Simulation summary

Calculations on tetragonal Au-Cd-Bi compound Au2CdBi (P4/mmm) with DFT-r2SCAN yield a shear modulus of 11 GPa and a Young's modulus of 31 GPa.

With r2SCAN+rVV10, we obtain for hexagonal Ca-Ni-Al compound CaNi3Al2(30-31) (P6/mmm) (spin polarisation off) a surface energy of 1.85 J/m2.

Calculations on cubic Mo-Zn compound MoZn7(110) (Fm-3m) with DFT-r2SCAN yield a work function of 4.27 eV.

Calculations on tetragonal Bi31CoO32Se16 (P4mm) with DFT-r2SCAN yield a formation energy of -1.03 eV/atom.

With DFT-r2SCAN, we obtain for a (110)-oriented surface of cubic scandium magnesium nitride (Sc3MgN) (Pm-3m) a work function of 3.55 eV.

Calculations on trigonal barium scandium tantalum oxide (Ba7ScTa16O48) (P-31m) with r2SCAN, harmonic yield a lowest optical phonon at Γ (negative if imaginary) by r2SCAN of -27 cm⁻¹, a highest phonon at Γ without the LO shift by r2SCAN of 772 cm⁻¹, a lowest phonon among the waves that double the cell (negative if imaginary) by r2SCAN of -32 cm⁻¹, a most imaginary phonon (negative, or 0 if there is none) by r2SCAN of -32 cm⁻¹ and a top of the phonon spectrum by r2SCAN of 772 cm⁻¹.

With DFT-r2SCAN, we obtain for the (103) surface of Cu3Au4 (I4/mmm) a work function of 4.77 eV.

With DFT-HSE06, we obtain for monoclinic cesium gold tin selenide (CsAuSnSe3) (C2/m) a calculated least direct gap of 1.91 eV and a calculated band gap with spin-orbit coupling of 1.82 eV.